Calculated properties

Crystal	Symmetry	Functional	Result
rhombohedral Tl₂Mo₃O₁₂	R3̄	r2SCAN+U	shear modulus 9 GPa; Young's modulus 24 GPa
triclinic InGeF₇	P1̄	DFT (r2SCAN)	volume 12 Å³/atom